With DFT-PBEsol, we obtain for a neutral missing N atom (site 2 of 4) in Ti4Nb3N7 (C2/m) (42-atom supercell, referenced to the pure elements) an E_form of 2.32 eV.
With AM05, we obtain for the (11-20) surface of Ag3Al (P-6m2) (8.7 Å film) (remark: doubtful) a WF of 4.04 eV.